First-principles data

Compound & Space group & Case & Functional & Remark & Result \\
\hline
monoclinic ZrO2 & P21/c, no. 14 & pair made of Al at the Zr position and an O vacancy defect, charge 0, spin 1/2, on the O site with 3 Zr at a mean 2.09 Å, about C1 symmetry, nucleus: Zr with 6 O at 2.04 to 2.26 Å, with the most spin & DD-PBE0 on HSE06 geometries & not checked against measurements & quadrupole interaction constant eQV_zz/h for zirconium-91 -50.1 MHz \\
3C-GaP & - & Li at the Ga position, net spin 1 μB at charge -1 and 0 μB at charge -2 & r²SCAN & depends on the cell's size & configuration coordinate displacement ΔQ for the -1/-2 transition 0.98 amu^½ Å; max. atomic displacement, -1/-2 0.05 Å \\
amorphous In-Ga-Zn-O (In:Ga:Zn = 3:2:1) & - & In atom (neighbours O at 2.13, 2.13, 2.14, 2.16, 2.17 and 2.35 Å; nearest metal Ga at 2.98 Å; 2.5 Å from the defect) at interstitial H (charge +1; as a hydroxyl; nearest metals In at 2.5 Å, In at 2.5 Å, In at 2.6 Å, In at 3.1 Å and Ga at 3.3 Å) & LAK ΔSCF on r2SCAN geometries & not checked against measurements; a learned potential made the glass; without the cell's charged background, about 0.2 eV higher per unit of positive charge & ΔBE(In 3d) relative to the In mean in the defect-free film 0.02 eV \\
mono-F-terminated Si(100)-(2×1) (one F bonded to each dimer atom) & - & etch step F(g) → F (on its neighbour Si), with the surface's Si-Si parted (the first reaction of F• near the Si-Si dimer bond of (*O)(*Si)(*SiF)SiF; O inserted in one of its back bonds), 1.18 nm² cell & HSE06-D3(BJ)//r2SCAN+rVV10 with a CCSD(T) cluster correction & not checked against measurements; its electronic state is in doubt & energy of the product relative to the separated reactants -3.40 eV \\
β-Ga2O3 & C2/m, no. 12 & pair made of a Ga vacancy defect and an interstitial H atom, on the Ga site with 4 O neighbours at a mean 1.84 Å, net spin 1 μB at charge -1 and 0 μB at charge -2, in a metastable form at charge -2 & DD-r2SCAN & the host also self-traps holes; such values missed their lab check & PL FWHM (0 K, hole capture, initial charge -2) 0.59 eV \\
a-GeS2 & - & one NH3 molecule, at one cell's bottleneck, centred 2.67 Å from the nearest atom of the undisturbed glass, closest contact H to S 2.60 Å & transition-state theory on r2SCAN+rVV10 & not checked against measurements; a learned potential made the glass; may hold only below about 10^-7 Pa; one of the path's saddles is unconfirmed, so the barrier may be too low; a lower path may be missing; uncertain by an order of magnitude or more; a real film may be far more permeable & log₁₀[P/(mol m⁻¹ s⁻¹ Pa⁻¹)] (that cell, dilute gas, 25 °C) -15.0 \\
argutite (GeO2) & - & Zn at the Ge position, charge +1, spin 3/2, about C2h symmetry, nucleus: Ge with 6 O at 1.82 to 1.93 Å, 1.93 Å from the atom with the most spin, mean of 2 alike & DD-PBE0 on HSE06 geometries & the isotropic part lacks core polarization & ⁷³Ge Fermi contact hyperfine interaction 4.84 MHz; anisotropic ⁷³Ge hyperfine coupling constant b (A∥ = a + 2b) -0.09 MHz \\
amorphous hydrogenated carbon (a-C:H) containing 36 at.% hydrogen (C96H54 model) & - & reaction C=C + HCl → C(Cl)-CH of one molecule with one C=C bond, at one 1.37 Å bond picked for a low product, with the attacked C bonded to 1 H and 2 C, and the double bond's other C to 3 C at angles of 108° and 127° to the bond & rev-vdW-DF2 on r2SCAN+rVV10 geometries & the same calculation in r2SCAN+rVV10 missed its lab check on reaction energies; the glass is a bond-switching model & E(product) − E(empty glass) − E(free molecule) -1.54 eV \\
HI on CH2CHCHCH2/Mo(110) at a precoverage of 1.8 CH2CHCHCH2/nm² & - & 1.12 nm² cell & rev-vdW-DF2 & the layer has a lower arrangement that the search missed & shortest I–Mo bond length between adsorbate and surface 2.82 Å; I–H bond length in the adsorbate 1.80 Å \\
reaction Hf(cyclo[CCHCHCHCH])(N(CH3)2)3* → Hf(N(CH3)2)3* + cyclo[CCHCHCHCH]* on Si-terminated HfSi(210) (axes b < c < a) & - & - & optB88-vdW//rev-vdW-DF2 & the same calculation in rev-vdW-DF2 missed its lab check; an adsorbate's ring lies on the surface, and has nearly left its metal & forward activation barrier from the adsorbed reactant 0.91 eV \\
non-crystalline In-Ga oxide of metal composition In:Ga = 1:2 & - & H atom (neighbours Ga at 1.54 Å (which has 3 O); nearest O at 2.56 and 2.58 Å) at interstitial H (charge -1; as H on metal; nearest metals Ga at 1.5 Å, Ga at 2.5 Å, Ga at 3.0 Å, Ga at 3.1 Å and Ga at 3.3 Å) & HSE06 on r2SCAN geometries & such values missed their lab check, which had only other elements; a learned potential made the glass; usually not the lowest form at this charge & nuclear quadrupole coupling constant C_Q of ²H 0.083 MHz; EFG asymmetry parameter η 0.04 \\
amorphous InGaZnO4 with a low mass density of 4.75 g cm⁻³ & - & O atom (neighbours Zn at 1.98 Å (which has 4 O), In at 2.10 Å (4 O), Zn at 2.11 Å (4 O), In at 2.17 Å (5 O); 2.49 Å from the defect) at an O vacancy (charge +2; the missing O was bonded to 1 In, 1 Ga and 1 Zn; nearest metals Ga at 2.1 Å, In at 2.5 Å, Zn at 2.5 Å, In at 3.3 Å and Ga at 3.4 Å), 1 eV broadening, energy scale calibrated to ZnO's measured peak & r2SCAN with half a core hole & such values missed their lab check; a learned potential made the glass & O K-edge absorption onset at a cross section of 0.25 Mb 531.40 eV; intensity-weighted mean energy of the O K-edge absorption (528–548 eV) 538.59 eV; energy position of peak 1 of 3 in the O K-edge X-ray absorption near-edge structure 534.2 eV; hν at the 2nd of 3 O K-edge absorption maxima 538.9 eV; O K-edge absorption peak energy (3rd of 3 peaks) 543.6 eV \\
hydroxylated α-cristobalite SiO2(101) (single silanols, 4.9 OH/nm²) & - & O atom (in C10H10LaO3; bonded to O and C; one of 2 alike) of the adsorbed product of the step O-La(C5H5)2* + O3 → O-La(C5H5)(C5H5O3)* (earlier: LaCp3 binds at O-H and loses Cp as CpH), coverage 0.61 per nm² & HSE06 ΔSCF on r2SCAN+rVV10 geometries & not checked against measurements; the product may have lower forms; less sure, as electrons probably drifted into a level that the hole pulls down & chemical shift ΔE_b of the oxygen 1s binding energy relative to oxygen bonded to oxygen in O3 vapour -3.15 eV \\
wurtzite AlN & - & P at the Al position, charge 0, C3v symmetry, atom: the defect's P, with 3 N as neighbours & RPBE at r2SCAN's lattice & - & Einstein wavenumber ν̃_E in the stiffest direction with the remaining atoms held fixed 460 1/cm \\
clean Ir(111) & - & ordered monolayer of C6H6O (R-OH → RO* + ½ H2, R = phenyl), 4.49 molecules per nm², 2 per cell & rev-vdW-DF2 & not checked against measurements; a thicker slab probably binds a little more strongly & energy of reaction per attached molecule starting from the unfunctionalised substrate and the gas (negative if downhill) -0.31 eV; area-normalized reaction energy with respect to the uncoated substrate and the vapor (negative values favorable) -1.4 eV/nm² \\
theta-Al2O3 & C2/m & Hf on Al's site next to Hf on Al's site, in its lowest form at each charge & DD-r2SCAN & not checked against measurements & ΔV_rel (q = +1, E_F = E_V) 22.3 Å3; V_rel (q = +1, E_F = CBM) 29.5 Å3 \\
H abstraction from adsorbed BH2OC(CF3)(CHC(CF3)(O)), giving BHOC(CF3)(CHC(CF3)(O))* + H*, on Rh(100) & - & - & harmonic transition-state theory on optB88-vdW//rev-vdW-DF2 & the same calculation in rev-vdW-DF2 missed its lab check on barriers & log10 of the reverse rate coefficient in s⁻¹ per surface site at 300 °C, for unit coverages of the reacting species 9.3; log10 of the reactive sticking coefficient at 300 °C 0.0 \\
A-type La2O3 & - & Co at the La position, charge 0, spin 2, about Cs symmetry, nucleus: O with 1 Co at 1.95 Å and 3 La at 2.48 to 2.53 Å, 1.95 Å from the atom with the most spin & r2SCAN on HSE06 geometries & - & C_Q(¹⁷O) -2.63 MHz; net unpaired spin inside the atomic Voronoi polyhedron 0.161 electrons \\
rhombohedral LaAlO3 & R-3c, no. 167 & Si at the Al position, charge +1, S6 symmetry, atom: the defect's Si, with 6 O as neighbours & HSE06 at r2SCAN's lattice & - & Einstein wavenumber ν̃_E in the stiffest direction with the remaining atoms held fixed 492 1/cm \\
non-crystalline HfO2 with 6.7 F atoms per square nanometre & - & ligand transfer F* + Sn(acac)2 → acac* + SnF(acac), which hands acac to a top Hf atom (originally bonded to 5 F and 1 O), 1.19 nm² cell & HSE06-D3(BJ)//r2SCAN+rVV10 & not checked against measurements; one patch of a glass that a learned potential made; the surface is metastable, as it has a lower form & E_ads of the reactant prior to reaction (more negative = stronger binding) -1.77 eV; reaction energy at infinite separation of both reactants and products -0.71 eV; ΔE_rxn (separated reactants → adsorbed products, before desorption) -1.32 eV; energy of the desorbed gaseous product relative to its adsorbed state 0.62 eV \\
interfacial diffusion of N at the Rh(111)/α-Al2O3(0001) coincidence interface with Al termination & - & matched at 3:1 surface cells, rotated by 30°, Al2O3 strained by -2.2% and -2.2% & GGA-PBEsol & the same calculation in r2SCAN missed its lab check; an idealized interface; some host atoms leave their sites in the lowest form; the cell's two interfaces act on each other across the thin layer & energy of interstitial N above the most favourable N configuration there 0.00 eV \\
TS for the homogeneous vapor-phase exchange of ligands that converts SiBr(CH3)3 and Al(CH3)3 into Si(CH3)4 and Al(CH3)2Br & - & singlet path & ωB97X-D3(BJ) & - & Si-Br distance (breaking bond) 2.61 Å; Mayer bond order of the scissile silicon–bromine bond 0.53; Al-C distance (breaking bond) 2.04 Å; Mayer bond order of the scissile aluminum–carbon bond 0.74; interatomic distance R(Si-C) of the incipient bond 2.55 Å; BO_Mayer(Si–C) of the forming bond 0.34 \\
Ge dangling bond with mixed back-bonding (two Si, one Ge) near SiO2-covered relaxed Si0.5Ge0.5(001) & - & 0.6 Å into the Si0.5Ge0.5 from interface 2 & TASK & one site in one model; shallow levels aren't counted & equilibrium trap charge state with the Fermi level at E_v of Si0.5Ge0.5 0.00 e; lowest-energy charge state with the Fermi level at the Si0.5Ge0.5 CBM -1 e \\
abstraction saddle point of the gas-phase reaction AlH(CH3)2 + CF3 → AlH(CH2)(CH3) + CHF3 & - & doublet path & ωB97X-D3(BJ) & - & C-H distance (breaking bond) 1.28 Å; Mayer bond order of the scissile carbon–hydrogen bond 0.59; interatomic distance R(C-H) of the incipient bond 1.44 Å; BO_Mayer(C–H) of the forming bond 0.41 \\
AbA–BcB–CaC–BcB–AbA–BcB-stacked 6-layer WSe2 slab & - & sites lettered from the bottom, anions in capitals & rev-vdW-DF2 with spin-orbit coupling & not checked against measurements & valence band maximum at the Γ point with respect to the top-surface vacuum level -5.009 eV; contribution of layer 1 from the bottom to the valence band maximum 3 %; contribution of layer 2 from the bottom to the valence band maximum 22 %; contribution of layer 3 from the bottom to the valence band maximum 42 %; contribution of layer 4 from the bottom to the valence band maximum 26 %; contribution of layer 5 from the bottom to the valence band maximum 7 % \\
the gas-phase ligand exchange MoO2(C2H5)Cl + Zn(C2H5)2 → MoO2(C2H5)2 + Zn(C2H5)Cl & - & - & ωB97M-V//ωB97X-D3(BJ) & not checked against measurements & enthalpy change of the reaction at 298 K -28.4 kJ mol⁻¹; reaction Gibbs free energy (T = 100 °C, p = 1 bar) -24.1 kJ mol⁻¹; reaction Gibbs free energy (T = 200 °C, p = 1 bar) -23.0 kJ mol⁻¹; reaction Gibbs free energy (T = 300 °C, p = 1 bar) -22.0 kJ mol⁻¹; reaction Gibbs free energy (T = 400 °C, p = 1 bar) -21.0 kJ mol⁻¹ \\
gaseous Fe(OAc)3 & - & name: tris(acetato)iron & binary-encounter-Bethe (BEB) theory on G0W0 levels//ωB97X-D3(BJ) & not checked against measurements & Maxwellian electron-impact ionization rate coefficient at T_e = 2 eV 3e-16 m³/s; Maxwellian electron-impact ionization rate coefficient at T_e = 3 eV 3.1e-15 m³/s; Maxwellian electron-impact ionization rate coefficient at T_e = 5 eV 2.5e-14 m³/s; Maxwellian electron-impact ionization rate coefficient at T_e = 10 eV 1.5e-13 m³/s \\
amorphous Ga-Zn oxide (Ga:Zn = 1:2) & - & O atom (neighbours Zn at 1.95 Å (which has 4 O), Zn at 1.95 Å (4 O), Zn at 1.99 Å (3 O), Zn at 2.06 Å (4 O); 2.98 Å from the defect) at an O vacancy (charge 0; the missing O was bonded to 1 Ga and 2 Zn; nearest metals Zn at 1.3 Å, Ga at 1.6 Å, Zn at 1.7 Å, Zn at 3.4 Å and Ga at 3.5 Å) & HSE06 ΔSCF on r2SCAN geometries & not checked against measurements; a learned potential made the glass & ΔBE(O 1s) relative to the O mean in the defect-free film -0.95 eV \\
Ru interstitial in a-AlN & - & mean over cells' lowest sites & r2SCAN+rVV10 on r2SCAN geometries & not checked against measurements; a learned potential made the glass; charge or spin leaves the guest in some cells & triple donor level (3+/2+) above E_v 0.06 eV \\
gas-phase reaction between Ta(CH3)3Cl2 and atomic F yielding Ta(CH2)(CH3)2Cl2 and HF by abstraction & - & - & PW6B95-D3(BJ)//ωB97X-D3(BJ) & the same calculation in ωB97M-V missed its lab check on transition metals' reaction enthalpies & enthalpy change of the reaction at 298 K -157.2 kJ mol⁻¹ \\
non-crystalline Ga-Zn oxide of metal composition Ga:Zn = 5:1 & - & O atom (bonded to 2 Ga and 2 Zn at 1.86 to 2.16 Å), defect-free, quenched sample 8 & r2SCAN with semicore states & such values missed their lab check; a learned potential made the glass & NQCC C_Q for ¹⁷O 2.56 MHz \\
amorphous In-Zn oxide (In:Zn = 1:1) & - & O atom (of a hydroxyl; neighbours Zn at 2.04 Å (which has 4 O), Zn at 2.11 Å (5 O), Zn at 2.14 Å (4 O); H at 0.974 Å; 0.97 Å from the defect) at interstitial H (charge -1; as a hydroxyl; nearest metals Zn at 2.4 Å, Zn at 2.5 Å, Zn at 2.6 Å, Zn at 2.8 Å and In at 3.3 Å) & r²SCAN & not checked against measurements; a learned potential made the glass; it may ionize in a larger cell; metals trap two of the electrons, and in HSE06 such forms are almost never as stable as charge +1; without the cell's charged background, about 0.2 eV higher per unit of positive charge; with the core hole its sign may differ & initial-state ΔBE(O 1s) vs. the O mean in the defect-free film 0.40 eV; O 1s binding energy shift in the initial-state approximation, relative to the same atom without the defect 0.71 eV \\